First-principles data

FrZnAs (P6₃/mmc, No. 194) / hybrid DFT (HSE06) / calculated maximum gap around the Fermi energy 0.684 eV / calculated energy separation between the highest filled and lowest empty states 0.684 eV
Sc₃Sb₂Te (C2/m, No. 12), (010) surface, film 12.3 angstroms in thickness / hybrid DFT (HSE06) (remark: doubtful: it includes the strain energy of another functional's geometry) / specific surface energy 1.24 J m-2
Fe₅Al₆ (Immm, No. 71) / DFT (PBEsol) / density of electronic states g(E) within roughly 0.4 eV on either side of the Fermi level 0.881 states/eV per atom / spin polarisation near the Fermi level -42.86 % / highest spin magnetic moment among all atomic sites 1.770 μ_B
NbVCu₂Ge₄ (P4mm, No. 99), neutral H at an interstitial site (Hᵢ), pure-element reservoirs, 32-atom supercell / PET-OMAD-S (machine-learned potential) / E_f 0.44 eV
hafnon (hafnium silicate), substitutional In impurity at the Si site (InSi), 1 of 8 replaced / hybrid DFT (HSE06) (remark: doubtful: the k-mesh, or the interpolation on it, may be too coarse) / M_tot per cell 0.254 μ_B / highest spin magnetic moment among all atomic sites 0.019 μ_B
Ta2Ru5Al3 (P-1), neutral Al-on-Ta antisite, 30-atom cell / r2SCAN+SOC / density of electronic states g(E) within roughly 0.4 eV on either side of the Fermi level 0.427 states/eV per atom
BaY₂O₂ (I4/mmm, No. 139) / SevenNet-0 (machine-learned potential) (remark: doubtful: it relaxed to a cell whose proportions differ from the given one's by over 8%) / Hill shear modulus 11.20 GPa / aggregate Young's modulus Y (VRH) 30.83 GPa / elastic stiffness constant C11 75.86 GPa / elastic stiffness constant C12 58.38 GPa / elastic stiffness constant C13 30.71 GPa / elastic stiffness constant C33 35.84 GPa
lithium metasilicate (Li₂SiO₃) (Cmc2₁, No. 36), (110) surface, film 14.0 angstroms in thickness / PBEsol+D3(BJ) / electron affinity χ 1.34 eV
SrZn₂As₂, slab model of the (100) surface, ≈8-Å-thick layer, indices in the ordered crystal's lattice basis / SG4 (remark: doubtful: the gap is so narrow that the bands may be crossed or inverted) / calculated band gap 0.13 eV
ScAgSnS₄ (Imma, No. 74), substitutional Se impurity at the S site (SeS) (next to 1 Ag, 1 Sc and 2 Sn), 1 of 16 replaced / DFT (r2SCAN) / calculated maximum gap around the Fermi energy 0.355 eV / calculated energy separation between the highest filled and lowest empty states 0.355 eV
A15 Mo3Sn (Pm-3n), Ge substituting for Mo, 1 in 24 / hybrid DFT (HSE06) / density of electronic states g(E) within roughly 0.4 eV on either side of the Fermi level 0.462 states/eV per atom
CoCu₃ (C2/m, No. 12), (010) surface, film 7.4 angstroms in thickness / WC (remark: doubtful: it includes the strain energy of another functional's geometry) / specific surface energy 2.52 J m-2
pentaniobium trisilicide (Nb₅Si₃) (Fmmm, No. 69), substitutional In impurity at the Si site (InSi) (site 3 of 3), 1 of 12 replaced / hybrid DFT (HSE06) / density of electronic states g(E) within roughly 0.4 eV on either side of the Fermi level 0.296 states/eV per atom
ordered CdS₀.₂Te₀.₈ (Imm2, No. 44), (100) surface, film 9.0 angstroms in thickness / mBEEF / electron affinity χ 3.97 eV
V4AuC2S (P-6m2) / r2SCAN+D3(BJ)-ATM / average volume per atom 11.7 Å³/atom
TiTaNbCo₉ (P4mm, No. 99), neutral vacant Ta site (VTa), cell size N_atoms = 48 / DFT (PBEsol) / average outward movement of the atoms coordinating the defect site -0.108 Å / maximum host-atom displacement 0.118 Å
Fr₂NaRhF₆ (Fm3̄m, No. 225) / DFT (r2SCAN) / unit cell dimension a 8.863 Å
CaPdRhGeP (C2) / DFT (r2SCAN) / density of electronic states g(E) within roughly 0.4 eV on either side of the Fermi level 0.548 states/eV per atom / alloy formation enthalpy from the I4mm parent compounds CaRh₂GeP and CaPd₂GeP 42.42 meV per atom
GeSi₅ (R32, No. 155), (101̄1) surface, 11.1 Å thick hydrogen-passivated film / HISS / calculated minimum direct energy gap 2.470 eV
Mg₅Bi (P6̄2m, No. 189), (101̄0) surface, film 19.2 angstroms in thickness / DFT (PBEsol) / density of electronic states g(E) within roughly 0.2 eV on either side of the Fermi level 0.521 states/eV per atom
LaRhPtAl₂ (P4/nmm, No. 129) / OFR2 / density of electronic states g(E) within roughly 0.2 eV on either side of the Fermi level 0.556 states/eV per atom
Pd₂Au₃CuSn₆ (C2/m, No. 12), (110) surface, film 4.1 angstroms in thickness / vdW-DF-C09 / density of electronic states g(E) within roughly 0.2 eV on either side of the Fermi level 0.519 states/eV per atom
Ge₃Si₂C (I4̄m2, No. 119), (100) surface, 7.4 Å thick hydrogen-passivated film / r2SCAN+D3(BJ) / ionization energy 4.14 eV
MgV2O6 (C2/m), Sc substituting for V, 1 in 6 / hybrid DFT (HSE06) (remark: doubtful: a hybrid seldom loses a moment, so this one has probably kept a false state from its start) / calculated maximum gap around the Fermi energy 1.851 eV / calculated energy separation between the highest filled and lowest empty states 1.851 eV / M_tot per cell 0.000 μ_B / highest spin magnetic moment among all atomic sites 0.694 μ_B